Compound	Symmetry	Functional	Result
BaCa₄	R3̄m	r2SCAN	nearest-neighbour Ca–Ca distance 3.97 Å; nearest-neighbour Ba–Ba distance 4.03 Å
Sr3Zn4Si2	C2/m	r2SCAN	minimum zinc–silicon bond distance d_min 2.46 Å; minimum strontium–zinc bond distance d_min 3.30 Å
C16H16BLiO20	I-4	r²SCAN+rVV10	minimum hydrogen–carbon bond distance d_min 1.09 Å; minimum carbon–oxygen bond distance d_min 1.20 Å; minimum boron–oxygen bond distance d_min 1.47 Å; minimum lithium–oxygen bond distance d_min 1.92 Å
Ba₃Au₄Al₂	C2/m	r2SCAN	minimum gold–aluminum bond distance d_min 2.57 Å; minimum barium–gold bond distance d_min 3.27 Å